DFT (PBE) gives TiNiSi in F4̄3m a min. optical phonon freq. at Γ (imag. as negative) of 293.5 cm⁻¹ and a birefringence n∥ − n⊥ relative to the optic axis of 0.000.
DFT (PBE) gives Mg substituting for Cu in CaCuP in P63/mmc (1 in 8) (remark: doubtful) a DOS within ~0.4 eV of EF of 0.225 states/eV per atom.
DFT (PBEsol) predicts that Rb₂KB₂Ta₃O₁₂ in Amm2 has a mean atomic volume of 13 A^3/atom.
HSE06@PBE gives the (11-20) surface of Cs2PtC2 in P-3m1 (5.6 Å film) an electron affinity of 0.6 eV.